Compound & System & Theory & Remark & max. bond angle O-Si-O [degrees] \\
\hline
gaseous SiCl(OMe)3⁻ & doublet, anion of: chlorotrimethoxysilane & ωB97X-D3(BJ) & the ion is at best metastable & 103 \\
gaseous Si(CH2Ph)(OMe)3 & name: (benzyl)trimethoxysilane & ωB97X-D3(BJ) & - & 111 \\
gaseous SiF(OH)3⁺ & doublet, cation of: fluorotrihydroxysilane & ωB97X-D3(BJ) & - & 114 \\